Calculated properties

Task: estimate the Stillinger-Weber (force field) result for ZnCdSe2 (P-4m2).
Answer: energy of mixing from ZnSe and CdSe in the F-43m structure 14.24 meV/atom